Computed values

compound  space group  functional  result
tetragonal La8 O8 Se1 Te3  P4/mmm  DFT-r2SCAN  mean Bader charge (La) 2.02 e; mean Bader charge (O) -1.35 e; mean Bader charge (Te) -1.32 e; mean Bader charge (Se) -1.40 e
monoclinic Br6 Ga1 Ta1  C2/m  r2SCAN+rVV10  mean Bader charge (Ga) 0.77 e; mean Bader charge (Ta) 2.26 e; mean Bader charge (Br) -0.50 e
orthorhombic As1 Fe1 Zr1  Pnma  DFT-r2SCAN  mean Bader charge (Zr) 1.41 e; mean Bader charge (Fe) 0.08 e; mean Bader charge (As) -1.49 e
Pd4Ga  Fdd2  DFT-r2SCAN  mean Bader charge (Pd) -0.18 e; mean Bader charge (Ga) 0.71 e
monoclinic I8 Tl2 Zr1  C2/m  r2SCAN+rVV10  mean Bader charge (Tl) 0.62 e; mean Bader charge (Zr) 2.04 e; mean Bader charge (I) -0.41 e
Ca3La2Pd4  P21/c  DFT-r2SCAN  mean Bader charge (Ca) 1.29 e; mean Bader charge (La) 1.37 e; mean Bader charge (Pd) -1.65 e
Ce2CoGe  P21/m  DFT-r2SCAN  mean Bader charge (Ce) 0.99 e; mean Bader charge (Co) -0.76 e; mean Bader charge (Ge) -1.21 e
monoclinic Ag8 Au2 Zn1  C2/m  DFT-r2SCAN  mean Bader charge (Ag) 0.04 e; mean Bader charge (Au) -0.31 e; mean Bader charge (Zn) 0.34 e